At the ωB97X-D3(BJ) level, gaseous GeN (name: germanium mononitride) shows a net atomic charge of germanium in the Hirshfeld scheme of 0.36 e, a net atomic charge of nitrogen in the Hirshfeld scheme of -0.36 e, a Hirshfeld ρ_s(Ge) of 0.15 and a Hirshfeld ρ_s(N) of 0.84.
At the ωB97X-D3(BJ) level, gaseous GeMe(OMe)3⁺ (doublet, cation of: trimethoxy(methyl)germane) shows a net atomic charge of germanium in the Hirshfeld scheme of 0.66 e, a Hirshfeld charge on the CH₃ ligand of 0.10 e, a lowest charge on any coordinated methoxy group from Hirshfeld population analysis of -0.07 e, a most positive Hirshfeld (stockholder) charge on a coordinated methoxy group of 0.37 e, a Hirshfeld ρ_s(Ge) of 0.01 and a CH3 spin population (Hirshfeld) of 0.00.
According to ωB97X-D3(BJ), gaseous GeI3⁻ (singlet, anion of: triiodogermyl radical) has a net atomic charge of germanium in the Hirshfeld scheme of 0.01 e and a Hirshfeld charge per I atom of -0.34 e.
At the ωB97X-D3(BJ) level, gaseous GeCl2(OtBu)⁺ (singlet, cation of: (tert-butoxo)dichlorogermanium) (remark: the ion is at best metastable) shows a net atomic charge of germanium in the Hirshfeld scheme of 0.72 e, a Hirshfeld charge per Cl atom of 0.07 e and a net charge on the t-BuO group from Hirshfeld population analysis of 0.14 e.
At the ωB97X-D3(BJ) level, gaseous GeMe3(acac)⁺ (doublet, in loosely held pieces, cation of: (acetylacetonato)trimethylgermane) shows a net atomic charge of germanium in the Hirshfeld scheme of 0.58 e and a Hirshfeld ρ_s(Ge) of 0.06.
According to ωB97X-D3(BJ), gaseous GeH(NH2)2⁻ (singlet, anion of: diamidohydridogermanium) has a net atomic charge of germanium in the Hirshfeld scheme of -0.16 e, a partial charge (Hirshfeld) of the lone H on central Ge of -0.17 e and a Hirshfeld charge on each NH2 ligand of -0.34 e.
At the ωB97X-D3(BJ) level, gaseous GeMe2(NMe2)⁻ (singlet, anion of: (dimethylamido)dimethylgermanium) shows a net atomic charge of germanium in the Hirshfeld scheme of -0.06 e, a least positive methyl ligand charge (Hirshfeld) of -0.28 e, a most positive methyl ligand charge (Hirshfeld) of -0.27 e and a Hirshfeld charge of the dimethylamido group of -0.39 e.
At the ωB97X-D3(BJ) level, gaseous Ge(NH2)2⁺ (doublet, cation of: diamidogermanium) shows a net atomic charge of germanium in the Hirshfeld scheme of 0.73 e, a Hirshfeld charge on each NH2 ligand of 0.13 e, a Hirshfeld ρ_s(Ge) of 0.58 and a Hirshfeld α − β electron population on each amido ligand of 0.21.
According to ωB97X-D3(BJ), gaseous GeCl3(OPh)⁺ (doublet, cation of: trichloro(phenoxy)germane) has a net atomic charge of germanium in the Hirshfeld scheme of 0.52 e, a minimum Hirshfeld charge on a single Cl atom of -0.04 e, a highest net charge on an individual chlorine atom from Hirshfeld population analysis of -0.02 e, a Hirshfeld charge on the phenoxo ligand of 0.59 e, a Hirshfeld ρ_s(Ge) of 0.01 and a per-atom Cl Hirshfeld spin population of 0.00.
According to ωB97X-D3(BJ), gaseous GeMe3(NHMe)⁺ (doublet, cation of: trimethyl(methylamino)germane) has a net atomic charge of germanium in the Hirshfeld scheme of 0.51 e, a Hirshfeld charge per methyl ligand of 0.01 e, a Hirshfeld charge on the methylamido ligand of 0.46 e, a Hirshfeld ρ_s(Ge) of 0.03, a Hirshfeld N_α − N_β for each methyl ligand of 0.02 and a Hirshfeld spin population on the methylamido ligand of 0.93.
At the ωB97X-D3(BJ) level, gaseous GeF3(NH2) (name: aminotrifluorogermane) shows a net atomic charge of germanium in the Hirshfeld scheme of 0.69 e, a Hirshfeld charge per F atom of -0.22 e and a Hirshfeld charge on the NH2 ligand of -0.03 e.
At the ωB97X-D3(BJ) level, gaseous GeH3(OH)⁻ (doublet, anion of: hydroxygermane) (remark: the ion is at best metastable) shows a net atomic charge of germanium in the Hirshfeld scheme of -0.13 e, a lowest Hirshfeld charge on a terminal H atom bonded to the central Ge of -0.18 e, a highest Hirshfeld charge on a terminal H atom bonded to the central Ge of -0.14 e, a q_Hirshfeld(OH) of -0.41 e, a Hirshfeld ρ_s(Ge) of 0.58 and a minimum Hirshfeld N_α − N_β for one terminal H on the central Ge of 0.02.